Simulation summary

At the r2SCAN meta-GGA level, chlorine on Si sites in the tetragonal MoSi₂(110) / N-terminated WC-type TaN(0001) coincidence interface (one solute atom per 0.71 nm², matched at 4:9 surface cells, rotated by 0.1°, TaN strained by 2.8% and 2.5%) (remark: not checked against measurements; an idealized interface, with no sites tried inside the TaN; the fracture surfaces are metastable; the host has moments that may be an artifact) shows a free-surface segregation energy from a substitutional site in bulk MoSi2 (negative if bound) (solute on the MoSi2 fracture surface) of -7.36 eV.